Computed values

* Pd(111) (clean surface), surface Pd atom (bonded to H and 9 Pd; level with the adsorbate-free surface's top heavy atom; one of 3 alike) beside adsorbed atomic H, coverage 0.95 × 10¹⁴ cm⁻²: r2SCAN+rVV10 bond length Pd-H 1.80 Å, shortest bond length Pd-Pd 2.73 Å, longest bond length Pd-Pd 2.81 Å